Task: estimate the r2SCAN with HSE06 band edges result for an O-for-P substitution in Be<sub>2</sub>SnGeP<sub>4</sub> in I-4.
Answer: ε(0/1+) − E<sub>v</sub> 0.42 eV, E<sub>c</sub> − ε(0/1+) 1.21 eV, ε(1−/0) − E<sub>v</sub> 0.71 eV and E<sub>c</sub> − ε(1−/0) 0.92 eV

Task: estimate the HSE result for an Ir-for-Zn substitution in indium gallium zinc oxide in R3m (remark: further charges may be stable).
Answer: ε(2+/3+) − E<sub>v</sub> 1.18 eV, E<sub>c</sub> − ε(2+/3+) 1.85 eV, ε(1+/2+) − E<sub>v</sub> 1.83 eV and E<sub>c</sub> − ε(1+/2+) 1.20 eV